Computed values

Crystal  Space group  System  Method  Result
GdFe2GeC  Cmcm, no. 63  -  r2SCAN meta-GGA  magnetization M 0.0 Bohr magnetons per atom
SrAu2Ga  Pnma, no. 62  compare: mixture  RPBE  V0 (RPBE) 23.85 Å³/atom; RPBE formation energy -0.619 eV atom⁻¹
(100)-oriented orthorhombic barium disilicide surface  -  -  r2SCAN meta-GGA  surface energy γ 0.5 J m-2
AgIn2AsSe2  I-4m2, no. 119  neutral In monovacancy (V_{In}), at the In-rich extreme  r²SCAN+rVV10  defect formation enthalpy ΔHf 3.0 eV